We ran PBE on Pb substituting for In in CuInSSe (R3m) (1 in 7) and found that its a is 4.019 angstrom, its unit-cell parameter c is 20.55 angstrom, its ⟨dNN⟩ (dopant site, 4-fold coordination) is 2.903 angstrom and its atomic volume change ΔΩ/Ω0 is 1.948 %.